Formula & Symmetry & Functional & Result \\
\hline
Ba4Mg3Cu & P4/mmm & PET-OMAD-S (machine-learned potential) & elastic constant C44 11.80 GPa; Poisson's ratio (Hill average) 0.279; longitudinal speed of sound in a polycrystal 2.825 km/s; transverse speed of sound in a polycrystal 1.565 km/s; elastic Debye temperature 157.3 K \\
ordered Cd0.25Hg0.5Zn0.25S & No. 156 & PBEsol & elastic constant C44 16.14 GPa; Poisson's ratio (Hill average) 0.366; longitudinal speed of sound in a polycrystal 3.763 km/s; transverse speed of sound in a polycrystal 1.729 km/s; elastic Debye temperature 201.9 K \\
Ru2Co2Cu & No. 107 & PET-OMat-S (machine-learned potential) & elastic constant C44 143.8 GPa; Poisson's ratio (Hill average) 0.275; longitudinal speed of sound in a polycrystal 5.686 km/s; transverse speed of sound in a polycrystal 3.166 km/s; elastic Debye temperature 456.1 K \\
Cs3InF4 & No. 160 & SevenNet-l3i5 (machine-learned potential) & elastic constant C44 6.50 GPa; Poisson's ratio (Hill average) 0.281; longitudinal speed of sound in a polycrystal 2.258 km/s; transverse speed of sound in a polycrystal 1.245 km/s; elastic Debye temperature 135.0 K \\
Ga2AlAs2Sb & P3m1 & PET-OMAD-S (machine-learned potential) & elastic constant C44 27.12 GPa; Poisson's ratio (Hill average) 0.272; Vickers hardness (empirical estimate) 4.688 GPa; longitudinal speed of sound in a polycrystal 4.495 km/s; transverse speed of sound in a polycrystal 2.516 km/s; elastic Debye temperature 286.2 K \\
Al7P2As3N2 & No. 160 & PET-OMat-S (machine-learned potential) & elastic constant C44 34.68 GPa; Poisson's ratio (Hill average) 0.348; Vickers hardness (empirical estimate) 4.285 GPa; longitudinal speed of sound in a polycrystal 6.184 km/s; transverse speed of sound in a polycrystal 2.989 km/s; elastic Debye temperature 376.1 K \\
WZn7 & No. 139 & PET-OMat-S (machine-learned potential) & elastic constant C44 67.26 GPa; Poisson's ratio (Hill average) 0.284; longitudinal speed of sound in a polycrystal 4.572 km/s; transverse speed of sound in a polycrystal 2.509 km/s; elastic Debye temperature 340.2 K \\
V7Cr & No. 139 & MACE-MPA-0 (machine-learned potential) & elastic constant C44 21.92 GPa; Poisson's ratio (Hill average) 0.413; longitudinal speed of sound in a polycrystal 6.309 km/s; transverse speed of sound in a polycrystal 2.433 km/s; elastic Debye temperature 349.2 K \\
ZrSnS2Te2 & No. 164 & BEEF-vdW & elastic constant C44 1.75 GPa; Poisson's ratio (Hill average) 0.286 \\
VMo5Sn2 & P-4m2 & MACE-MPA-0 (machine-learned potential) & elastic constant C44 88.14 GPa; Poisson's ratio (Hill average) 0.303; longitudinal speed of sound in a polycrystal 6.210 km/s; transverse speed of sound in a polycrystal 3.301 km/s; elastic Debye temperature 431.6 K \\
WRu2Ni3Al4 & P4mm & SevenNet-0 (machine-learned potential) & elastic constant C44 72.41 GPa; Poisson's ratio (Hill average) 0.392; longitudinal speed of sound in a polycrystal 5.633 km/s; transverse speed of sound in a polycrystal 2.373 km/s; elastic Debye temperature 339.8 K \\
Ru4AgPt3Al8 & No. 139 & PET-OMat-S (machine-learned potential) & elastic constant C44 103.5 GPa; Poisson's ratio (Hill average) 0.284; longitudinal speed of sound in a polycrystal 5.576 km/s; transverse speed of sound in a polycrystal 3.064 km/s; elastic Debye temperature 420.9 K \\